Computed values

Crystal  Case  Functional  Remark  Reaction energy with each species adsorbed separately [eV]
reaction Ir(EtCp)(chd)* → Ir(cyclo[CH2CHCHCHCHCH])(EtCp)* + H* on Ir(111)  chd: 1,3-cyclohexadiene  rev-vdW-DF2  this method puts whole depositions too far uphill  -2.67